Simulation summary

tetragonal Cs2SrEuSb2 (P-4m2) by r²SCAN+rVV10 → abs(CQ) for Sr 24.5 MHz, highest pure quadrupole resonance frequency of strontium 4.08 MHz, principal EFG component Vzz at the Eu site 6.60 ×10²¹ V/m², Eu quadrupolar asymmetry parameter ηQ 0.00, abs(CQ) for Eu 144 MHz, highest pure quadrupole resonance frequency of europium 43.2 MHz
tetragonal Pt6InAs (P4/mmm) by DFT-r2SCAN → abs(CQ) for As 2.59 MHz, highest pure quadrupole resonance frequency of arsenic 1.29 MHz